Simulation summary

r2SCAN run on tetragonal SnRh2BaGe [#129] finished: ρ = 7.76 g cm⁻³, E_hull (compound itself excluded from the hull) = 22 meV atom⁻¹, cohesive energy E_c = 4.73 eV per atom, Fermi-level density of states = 0.30 per eV per atom
r2SCAN run on rhombohedral MgSrC4 [#155] finished: formation enthalpy = 0.11 eV per atom
HSE06 run on hexagonal Rb2O2 (rubidium peroxide) [#189] finished: computed E_g (direct) = 3.75 eV
r2SCAN run on rhombohedral Ir2Sn3Te3 [#148] finished: cell volume per atom = 26.1 A^3/atom
r²SCAN+rVV10 run on chalcopyrite magnesium silicon phosphide finished: formation enthalpy = -0.52 eV per atom
r2SCAN run on tetragonal AgDySb2 [#129] finished: energy released on O2 uptake = 9.49 eV per molecule, gravimetric O2 uptake in the first step = 3.1 %
r²SCAN+rVV10 run on PbCuF4 [C2/c] finished: formation enthalpy = -2.23 eV per atom
r²SCAN+rVV10 run on NaAl(CO3)2 [C2/c] finished: formation enthalpy = -2.11 eV per atom
r2SCAN run on trigonal Tl3ScY2 [#164] finished: net spin moment = 0.00 μB/atom
r2SCAN run on monoclinic SrTlO2Cl [#12] finished: VB-edge O(p) orbital fraction = 90 %
r²SCAN+U run on tetragonal Co2MnO4 (manganese cobaltite) [#82] finished: ρ = 4.24 g cm⁻³, E_hull (compound itself excluded from the hull) = 263 meV atom⁻¹
HSE06 run on tetragonal Tl2RbCsF4 [#139] finished: computed E_g (direct) = 3.71 eV